First-principles data

Compound  Space group  System  Method  Remark  Result
MgZn₇Se₈  F4̄3m  As incorporated on the Se sublattice (As_Se), an ordered alloy, on the 16e site with 4 Zn neighbours at a mean 2.47 Å  DD-RSH-CAM  a charge may not be stable; this method missed its lab check  (+/3+) charge transition level above the VBM 0.23 eV; (+/3+) charge transition level below the CBM 2.97 eV; (0/+) charge transition level above the VBM 0.64 eV; (0/+) charge transition level below the CBM 2.56 eV; (-/0) charge transition level above the VBM 1.02 eV; (-/0) charge transition level below the CBM 2.18 eV
α-cristobalite SiO2(101) with 4.9 single silanols per nm²  -  reaction O-Ta(NMe2)4* + OH → O-Ta(NMe2)3(OH)* + NMe2 (ligand's substitution by a radical; following O-H* + Ta(NMe2)5 → O-Ta(NMe2)4* + HNMe2; the grafted Ta is bonded to one O of the surface), 1.63 nm² cell  r²SCAN+rVV10  not checked against measurements; an electron probably moves on adsorption; the surface has already gained unpaired spins  adsorption energy before reaction (negative if bound) -2.87 eV
initially bare anatase TiO2(001), after adsorbing 3.1 HCl per nm²  -  removal of one surface atom as H2O(g), 1.28 nm² cell  r²SCAN+rVV10  not checked against measurements; a rebuilt layer, which a real surface needn't reach; an upper bound; the starting surface has a lower form  E_rem, lowest value among the sites found, any ligands sourced from the surface 1.27 eV
amorphous In-Ga-O with In:Ga = 1:1  -  O atom (bonded to 1 In and 2 Ga; 3.99 Å from the defect) at interstitial H (charge +1; as a hydroxyl; nearest metals Ga at 2.4 Å, Ga at 2.4 Å, In at 2.8 Å, In at 2.9 Å and Ga at 3.0 Å)  LAK on r²SCAN geometries  such values missed their lab check; a learned potential made the glass; includes a lasting rearrangement of the glass  electric quadrupole coupling constant C_Q of the O-17 nucleus 4.50 MHz
bare amorphous Al2O3  -  one impact of a neutral 50 eV Ar atom, incident along the normal, aimed at a point 0.1 Å from the highest Al atom, on a line that passes 0.10 Å from Al 0.5 Å below the top and 1.69 Å from O at the top, slab at 0 K  r²SCAN molecular dynamics  one trajectory, not a mean; a learned potential made the glass  kinetic energy of all atoms neither sputtered nor reflected at the end of the run (271 fs) 12.71 eV; end-of-run PE gain (after 271 fs) 16.18 eV; heat carried away to the surrounding material via damping during the entire 271 fs simulation 20.09 eV
reaction Ir(CH2CHCHCH2)(Cp)* → Ir(CH2CHCCH2)(Cp)* + H* on Ir(111) precovered with 7.4 O per nm²  -  1.61 nm² cell  harmonic transition-state theory on optB88-vdW//rev-vdW-DF2  the same calculation in rev-vdW-DF2 missed its lab check on clean surfaces' barriers; any barrier to entering the layer is left out; may be too fast, as any rise to the separated fragments isn't counted  common logarithm of the reaction probability per surface collision from the gas phase at 300 °C, layer blocking not included 0.0
(1̄11)-oriented monoclinic ZrO₂ after surface hydroxylation (4.5 × 10¹⁴ OH/cm² in bridging sites)  -  surface Zr atom (bonded to 6 O, and to N of the adsorbate; 1.5 Å below the adsorbate-free surface's top heavy atom; one of 2 alike) beside intact adsorbed HfCp(NMe2)3, coverage 0.75 per nm²  PBEsol ΔSCF on r²SCAN+rVV10 geometries  its lab check passed, but had no case like this; partly dissociated, with a bond stretched by over 18%; its calibration, in a metal, may not carry over; at best metastable, as a reacted form is lower; a bond of the surface opens; less sure, as electrons probably drifted into a level that the hole pulls down; less sure for a transition metal in a compound  binding energy Eb of the zirconium 3d5/2 level with respect to the vacuum level of the surface without adsorbates (calibrated to one measured line) 185.74 eV
unmodified copper (100)  -  ordered monolayer of the amine C6H7N (R-NH2 → RNH2*, R = phenyl), 4.51 molecules per nm², 2 per cell  rev-vdW-DF2  this kind of calculation missed its lab check; such changes were mostly too negative; not every molecule is bonded to the surface  coating-induced work function change -1.31 eV
non-crystalline In–Ga–Zn oxide with [In]:[Ga]:[Zn] = 3:1:2  -  O atom (neighbours Zn at 1.95 Å (which has 4 O), In at 2.13 Å (5 O), In at 2.16 Å (5 O), In at 2.17 Å (6 O); 2.59 Å from the defect) at an O vacancy (charge 0; the missing O was bonded to 4 In; nearest metals In at 2.0 Å, In at 2.1 Å, In at 2.2 Å, In at 2.6 Å and Ga at 3.5 Å)  r2SCAN  such values missed their lab check; a learned potential made the glass; includes a lasting rearrangement of the glass  electric quadrupole coupling constant C_Q of the O-17 nucleus 2.21 MHz; electric field gradient asymmetry parameter 0.82
tetragonal strontium titanium trioxide  -  Os incorporated on the Ti sublattice (Os_Ti), charge 0, spin 1, about C1 symmetry, nucleus: Os with 6 O at 1.93 to 2.00 Å, part of the defect and with the most spin  DD-PBE0 on HSE06 geometries  transition-metal guests' couplings missed their lab check; much of the isotropic part may be the PAW potential's error; the PAW potential made test molecules' isotropic parts too large; some of the distortion may be the host's own; the orbital term is left out, and may be large; the isotropic part lacks core polarization  ¹⁸⁹Os isotropic hyperfine coupling constant -326 MHz
surface reaction Al(iPr-amd)(CH₃)₂(a) → Al(CH₃)₂(a) + iPr-amd(a) on a slab of Al-terminated Ni₂Al₃(101̄1)  -  iPr-amd: N,N'-diisopropylacetamidinate  harmonic transition-state theory on optB88-vdW//rev-vdW-DF2  the same calculation in rev-vdW-DF2 missed its lab check on barriers; the saddle has no imaginary mode on a rigid slab; the barrier may be far too high, as the path may not begin at the reactant's lowest pose; the saddle is mainly another motion than the bond's breaking  base-10 logarithm of the forward reaction rate constant in s⁻¹ at 200 °C 6.5; base-10 logarithm of the forward reaction rate constant in s⁻¹ at 300 °C 7.7; base-10 logarithm of the forward reaction rate constant in s⁻¹ at 400 °C 8.6; lg(k_rev/s⁻¹) at 300 °C, site-normalised, unit coverages 4.0; log10 of the reactive sticking coefficient at 300 °C 0.0
4H-carborundum  P6₃mc  B-Ge pair (B_C–Ge_Si), 4H polytype, charge -1, on the C site with 4 Si at 1.89 Å and the Si site with 4 C at 1.89 to 1.90 Å, atom: B with 3 Si at 1.90 Å and 1 Ge at 1.95 Å, part of the defect  HSE06 ΔSCF on r²SCAN geometries  such values missed their lab check, which had only other elements  ΔEB(B 1s) relative to B_Si (q = -1) -3.85 eV
breaking of the Mo-O bond in a cluster model of MoO₃, MoO₂(OH)-OMoO₂OH, on reaction with F⁻ in the aqueous phase  -  2 further explicit waters, etchant at 1 mol/L, an alternative to the lowest path found, a path on which the metal first binds the new group  r²SCAN-D4/SMD//B3LYP-D4  this method missed its lab check; the metal has fewer neighbors than in many solids, so may react far more easily than its film; the metal may hold too few waters; ωB97M-V's barriers on metals are below measured ones; forms with a further bridge, which can be much lower, were left out  Gibbs energy of activation at 25 °C taken as the largest increase from the reactants or any preceding minimum 43.2 kJ/mol
free-standing (101) slab of tetragonal (P42/nmc) ZrO₂ with 6 cation layers  -  indexed on a 3.6 × 3.6 × 5.2 Å cell, bare, doped with 1 Y for Zr and 1 interstitial H per 45 Å² cell, dopants in the outermost cation layer  r²SCAN+rVV10  this method missed its lab check; the doped film is only metastable with the dopants in the middle  Y seg. energy vs. mid-slab position (favourable when negative) -1.998 eV per Y
germanium  -  N-N pair (N_Ge–N_Ge), at the measured lattice, charge 0, D3d symmetry, local vibrational mode: the 3rd highest of 3  r2SCAN  the cell may be too small  kinetic energy fraction of the mode localized on the 5th largest contributor of the 6 Ge neighbors at 1.95 Å from the defect N 0.06; kinetic energy fraction of the mode localized on the 6th largest contributor of the 6 Ge neighbors at 1.95 Å from the defect N 0.06; angle between ⟨111⟩ and the displacement of one of the two N atoms in the defect 0 deg
amorphous Ga-Zn-O with Ga:Zn = 1:2  -  O atom (bonded to 3 Zn; 2.81 Å from the defect) at interstitial H (charge -1; as a hydroxyl; nearest metals Ga at 2.5 Å, Zn at 2.6 Å, Zn at 2.7 Å, Zn at 2.8 Å and Ga at 2.8 Å)  LAK on r²SCAN geometries  such values missed their lab check; a learned potential made the glass; metals trap two of the electrons, and in HSE06 such forms are almost never as stable as charge +1  electric quadrupole coupling constant C_Q of the O-17 nucleus 3.92 MHz